Simulation summary

| Compound | Space group | Theory | Energy of formation [eV/atom] |
|---|---|---|---|
| La6ZnInC2 | P4/mmm | PBEsol | -0.18 |